Computed values

CsRbInBiI6 (R3) was studied in r2SCAN0 (remark: doubtful), where its energy of mixing from Cs2InBiI6 and Rb2InBiI6 in the R3 structure equals 2.456 meV/atom.